Calculated properties

r2SCAN+rVV10 run on CsTlOsO4 (I-4, no. 82) finished: nearest-neighbour Os–O distance = 1.78 angstrom, nearest-neighbour Tl–O distance = 2.68 angstrom, nearest-neighbour Cs–O distance = 3.00 angstrom
r2SCAN+rVV10 run on NiRhBi6 (C2/m) finished: nearest-neighbour Ni–Bi distance = 2.64 angstrom, nearest-neighbour Rh–Bi distance = 2.70 angstrom
r2SCAN run on Sr3Au4Zn2 (C2/m, no. 12) finished: nearest-neighbour Au–Zn distance = 2.61 angstrom, nearest-neighbour Sr–Au distance = 3.18 angstrom
r2SCAN run on Ca5Si3F (I4/mcm) finished: nearest-neighbour Ca–F distance = 2.32 angstrom, closest Si–Si contact distance = 2.39 angstrom, nearest-neighbour Ca–Si distance = 3.08 angstrom
r2SCAN+rVV10 run on InHfS2 (P3m1, no. 156) finished: nearest-neighbour Hf–S distance = 2.53 angstrom, nearest-neighbour In–S distance = 2.86 angstrom
r2SCAN run on Y4N3F (Cmmm, no. 65) finished: nearest-neighbour Y–N distance = 2.36 angstrom, nearest-neighbour Y–F distance = 2.52 angstrom
r2SCAN run on TiTaInC (P-6m2, no. 187) finished: nearest-neighbour Ti–C distance = 2.11 angstrom, nearest-neighbour Ta–C distance = 2.19 angstrom, nearest-neighbour Ti–In distance = 3.01 angstrom, nearest-neighbour Ta–In distance = 3.02 angstrom
r2SCAN+rVV10 run on Cs2KPaSe4 (P2/m, no. 10) finished: nearest-neighbour Pa–Se distance = 2.69 angstrom, nearest-neighbour K–Se distance = 3.22 angstrom, nearest-neighbour Cs–Se distance = 3.48 angstrom